Calculated properties

We ran PBE+U on Rb2VOF4 (space group No. 63) and found that its maximum local spin moment is 1.050 μB.